PBEsol+D3 run on rock-salt SrS, Sr_i^{0}, 32-atom cell, S-rich (remark: doubtful: it includes the strain energy of another functional's geometry) finished: energy of formation = 8.59 eV
r2SCAN run on (110) SnZrTe4 surface in Imma, #74, 5.6 Å film finished: γ_surf = 0.24 J m⁻²
HSE06 run on (11-20) ordered CdS0.4Se0.6 surface in R3m, #160, 8.5 Å film finished: mean NN distance = 2.545 Å, film thickness t from the outermost nuclear positions = 6.971 Å, shortest interatomic distance d_min = 2.467 Å
MS0 run on AlLiP2S6, Pb_P in a sheet, 1 in 8 finished: E_vac − E_CBM = 6.16 eV
PET-OMAD-S (machine-learned potential) run on VMgGe in P4/nmm, #129, Va_V^{0}, 24-atom cell, from the pure elements finished: energy of formation = 1.89 eV
PBEsol run on Ni3Zn3Ga in R-3m, Si substituting for Ga, 1 in 4 finished: substitutional energy = -0.17 eV
DSH run on Re3Cl8F in Cm, #8, far pair finished: computed widest band gap in the vicinity of the Fermi level = 2.209 eV, computed energy of the lowest unoccupied state relative to the highest occupied state = 2.209 eV
r2SCAN+SOC run on IrTi4Zr in C2/m, #12, Hf_Ti (13-fold site), 1 in 24 (remark: doubtful: it includes the strain energy of another functional's geometry) finished: substitutional energy = 0.34 eV
HSE06+D3(BJ) run on LaI3 in Cmcm, #63, two-dimensional (2D) nanosheet, 1 layer finished: E_vac − E_CBM = 3.58 eV
r2SCAN run on Ni2SrGe in P63/mmc, #194 finished: unit cell dimension a = 4.097 Å, c = 10.47 Å
r2SCAN run on SnCoCu2Se4 in I-42m, #121, Bi_Sn, 1 in 4 finished: unit cell dimension a = 5.689 Å, c = 11.30 Å, average distance from the dopant site to its 4 nearest neighbors = 2.758 Å, relative change in mean atomic volume = 1.125 %
HSE06 run on InZnLa in P31m, #157, Cd_Zn (next to 3 In and 6 La), 1 in 9 finished: substitutional energy = 0.11 eV
PBEsol run on Zn4S2SeTe in P3m1, #156, v_Zn^{0} (next to 3 S and 1 Se), 32-atom cell finished: average outward displacement of the defect's nearest neighbors = -0.076 Å, largest host-atom relaxation distance = 0.237 Å
r2SCAN run on Cu4ScMg in F-43m, #216, v_Mg^{0}, 48-atom cell, from the pure elements finished: energy of formation = 1.85 eV
HSE06 run on SnTa3 in Pm-3n, #223, Co_Sn, 12.5% Co finished: average DOS within approximately ±0.4 eV of the Fermi level = 0.788 states/eV per atom
PBEsol run on Al4Ni2CoIr in R-3m, #166, Pd_Ir, 1 in 4 finished: substitutional energy = 0.08 eV